Calculated properties

Calculations on an O atom (bonded to 1 H at 0.97 Å, 1 Si at 1.71 Å and 1 Hf at 2.17 Å; bonded to the added H; 1.4 Å into the amorphous SiO2 from the SiO2/HfO2 interface nearest the channel's lower face) at interstitial H (charge +1; 1.5 Å into the amorphous SiO2 from the SiO2/HfO2 interface nearest the channel's lower face) in a stack of HfO2/SiO2 on Si(110) with HSE06 (remark: one small model of the interface) yield an intrinsic-atomic-orbital (IAO) charge of O (ground state) of -0.78 e.
Calculations on an O atom (bonded to 2 Si at 1.64 to 1.65 Å with an angle of 163°; 3.8 Å from the defect's centre; 2.4 Å into the amorphous SiO2 from the interface) at interstitial H (charge +1; 5.4 Å into the amorphous SiO2 from the interface) in a stack of (001)Si/SiO2 structure (model no. 2) with HSE06 (remark: one small model of the interface) yield an intrinsic-atomic-orbital (IAO) charge of O (ground state) of -0.91 e.
With HSE06, we obtain for an O atom (bonded to 2 Si at 1.64 to 1.67 Å with an angle of 122°; 4.5 Å from the defect's centre; 0.9 Å into the amorphous SiO2 from the interface at the Si face (0001) of 4H-SiC) at an O vacancy (charge 0; 3.0 Å into the amorphous SiO2 from the interface at the Si face (0001) of 4H-SiC) in a stack of nitrided SiO2/4H-SiC (polar faces) (remark: one small model of the interface) an intrinsic-atomic-orbital (IAO) charge of O (ground state) of -0.90 e.
With HSE06, we obtain for an O atom (bonded to 1 Si at 1.62 Å and 1 Hf at 1.97 Å with an angle of 132°; 2.4 Å from the defect's centre; 1.5 Å into the amorphous SiO2 from the interface) at interstitial H (charge -1; 2.3 Å into the amorphous SiO2 from the interface) in a stack of a-HfO2 on a-SiO2 (remark: one small model of the interface) an intrinsic-atomic-orbital (IAO) charge of O (ground state) of -0.85 e.